We ran r2SCAN+rVV10 on amorphous C62B38 at 3.042 g/cm³ (remark: a learned potential made the glass; the glass is under strong stress; this method failed its lab check; its conductivities tend to be low) and found that its Allen-Feldman thermal conductivity (600 K) is 3.12 W/(m K).
We ran r2SCAN+rVV10 on amorphous Si$_{62}$N$_7$O$_7$H$_{24}$ (at.%, 2.115 g/cc) (remark: a learned potential made the glass; the alloy has partly unmixed; this method failed its lab check; its conductivities tend to be low) and found that its Allen-Feldman thermal conductivity (100 K) is 0.331 W/(m K), its Allen-Feldman thermal conductivity (150 K) is 0.432 W/(m K), its Allen-Feldman thermal conductivity (200 K) is 0.493 W/(m K), its Allen-Feldman thermal conductivity (250 K) is 0.530 W/(m K), its Allen-Feldman thermal conductivity (400 K) is 0.583 W/(m K) and its Allen-Feldman thermal conductivity (500 K) is 0.598 W/(m K).
We ran r2SCAN+rVV10 on amorphous Sn$_{10}$Si$_5$S$_{85}$ (at.%) (remark: a learned potential made the glass; this method failed its lab check; its conductivities tend to be low) and found that its Allen-Feldman thermal conductivity (600 K) is 0.171 W/(m K).
When amorphous Ag$_7$Ge$_7$Sb$_{25}$Se$_{61}$ (at.%) is calculated with r2SCAN+rVV10 (remark: a learned potential made the glass; this method failed its lab check; its conductivities tend to be low), the Allen-Feldman thermal conductivity (600 K) is 0.168 W/(m K).
We ran r2SCAN+rVV10 on amorphous In$_{11}$Sn$_7$S$_{82}$ (at.%) (remark: a learned potential made the glass; this method failed its lab check; its conductivities tend to be low) and found that its Allen-Feldman thermal conductivity (100 K) is 0.161 W/(m K), its Allen-Feldman thermal conductivity (150 K) is 0.179 W/(m K), its Allen-Feldman thermal conductivity (200 K) is 0.187 W/(m K), its Allen-Feldman thermal conductivity (250 K) is 0.191 W/(m K), its Allen-Feldman thermal conductivity (400 K) is 0.196 W/(m K) and its Allen-Feldman thermal conductivity (500 K) is 0.198 W/(m K).
We ran r2SCAN+rVV10 on amorphous In$_2$O$_3$-Ga$_2$O$_3$-ZnO (molar ratio 71.7:17:11.3) (remark: a learned potential made the glass; this method failed its lab check; its conductivities tend to be low) and found that its Allen-Feldman thermal conductivity (100 K) is 0.447 W/(m K), its Allen-Feldman thermal conductivity (150 K) is 0.579 W/(m K), its Allen-Feldman thermal conductivity (200 K) is 0.668 W/(m K), its Allen-Feldman thermal conductivity (250 K) is 0.730 W/(m K), its Allen-Feldman thermal conductivity (400 K) is 0.822 W/(m K) and its Allen-Feldman thermal conductivity (500 K) is 0.850 W/(m K).
We ran r2SCAN+rVV10 on amorphous Zr$_{0.45}$Sr$_{0.33}$Al$_{0.17}$La$_{0.05}$O$_{0.81}$N$_{0.5}$ (remark: a learned potential made the glass; this method failed its lab check; its conductivities tend to be low) and found that its Allen-Feldman thermal conductivity (100 K) is 0.404 W/(m K), its Allen-Feldman thermal conductivity (150 K) is 0.532 W/(m K), its Allen-Feldman thermal conductivity (200 K) is 0.621 W/(m K), its Allen-Feldman thermal conductivity (250 K) is 0.683 W/(m K), its Allen-Feldman thermal conductivity (400 K) is 0.782 W/(m K) and its Allen-Feldman thermal conductivity (500 K) is 0.812 W/(m K).
When amorphous Si54Al46 oxynitride with 41% N is calculated with r2SCAN+rVV10 (remark: a learned potential made the glass; this method failed its lab check; its conductivities tend to be low), the Allen-Feldman thermal conductivity (100 K) is 0.493 W/(m K), the Allen-Feldman thermal conductivity (150 K) is 0.774 W/(m K), the Allen-Feldman thermal conductivity (200 K) is 0.985 W/(m K), the Allen-Feldman thermal conductivity (250 K) is 1.14 W/(m K), the Allen-Feldman thermal conductivity (400 K) is 1.41 W/(m K) and the Allen-Feldman thermal conductivity (500 K) is 1.51 W/(m K).
When amorphous Ge$_{46}$As$_{18}$Se$_{36}$ (at.%) is calculated with r2SCAN+rVV10 (remark: a learned potential made the glass; this method failed its lab check; its conductivities tend to be low), the Allen-Feldman thermal conductivity (600 K) is 0.206 W/(m K).
When amorphous HfO$_2$–Al$_2$O$_3$–Ta$_2$O$_5$ (63 mol% HfO$_2$, 19.9 mol% Al$_2$O$_3$, 17.1 mol% Ta$_2$O$_5$) is calculated with r2SCAN+rVV10 (remark: a learned potential made the glass; this method failed its lab check; its conductivities tend to be low), the Allen-Feldman thermal conductivity (100 K) is 0.368 W/(m K), the Allen-Feldman thermal conductivity (150 K) is 0.519 W/(m K), the Allen-Feldman thermal conductivity (200 K) is 0.638 W/(m K), the Allen-Feldman thermal conductivity (250 K) is 0.729 W/(m K), the Allen-Feldman thermal conductivity (400 K) is 0.884 W/(m K) and the Allen-Feldman thermal conductivity (500 K) is 0.935 W/(m K).
When amorphous Ag$_5$Se$_{95}$ (at.%) is calculated with r2SCAN+rVV10 (remark: a learned potential made the glass; this method failed its lab check; its conductivities tend to be low), the Allen-Feldman thermal conductivity (100 K) is 0.136 W/(m K), the Allen-Feldman thermal conductivity (150 K) is 0.142 W/(m K), the Allen-Feldman thermal conductivity (200 K) is 0.144 W/(m K), the Allen-Feldman thermal conductivity (250 K) is 0.145 W/(m K), the Allen-Feldman thermal conductivity (400 K) is 0.146 W/(m K) and the Allen-Feldman thermal conductivity (500 K) is 0.147 W/(m K).
When amorphous H$_5$N$_{53.5}$Si$_{41.5}$ (2.8 g/cc) is calculated with r2SCAN+rVV10 (remark: a learned potential made the glass; this method failed its lab check; its conductivities tend to be low), the Allen-Feldman thermal conductivity (100 K) is 0.497 W/(m K), the Allen-Feldman thermal conductivity (150 K) is 0.811 W/(m K), the Allen-Feldman thermal conductivity (200 K) is 1.05 W/(m K), the Allen-Feldman thermal conductivity (250 K) is 1.24 W/(m K), the Allen-Feldman thermal conductivity (400 K) is 1.55 W/(m K) and the Allen-Feldman thermal conductivity (500 K) is 1.66 W/(m K).